Calculated properties

Within DFT-LDA, Rh2In2Sn in P-3m1 (+3% biaxial strain in the (0001) plane) is found to have a DOS near E_F (about ±0.2 eV) of 0.551 states/eV per atom.

CoFe2Pb in F-43m, No. 216 was studied in DFT-LDA, where its DOS near E_F (about ±0.2 eV) equals 0.905 states/eV per atom, its average Fermi velocity equals 2.961 10⁵ m/s, its spin polarisation in the vicinity of the Fermi level equals -51.27 % and its maximum spin magnetic moment on a single atom equals 2.871 μ_B.

Within SCAN, NbS2Se2W in P-6m2, No. 187 is found to have a DOS near E_F (about ±0.2 eV) of 0.429 states/eV per atom.

AgAuIn3Sn in Pmm2, No. 25 (at p = 3 GPa) was studied in HISS, where its DOS near E_F (about ±0.2 eV) equals 0.264 states/eV per atom.